Computed values

| crystal | case | method | Bader partial charge on the reacting O atom in the transition-state structure [e] | Bader partial charge on the reacting Si atom in the transition-state structure [e] | Bader partial charge on the reacting N atom in the transition-state structure [e] | Bader partial charge on the reacting H atom in the transition-state structure [e] |
|---|---|---|---|---|---|---|
| α-cristobalite SiO2(101) with 4.9 OCH3 per nm² | reaction aniline → NHPh* + H* (by N-H scission, opening one of the surface's Si-O bonds), 1.63 nm² cell | r2SCAN+rVV10 | -1.56 | 3.31 | -1.48 | 0.55 |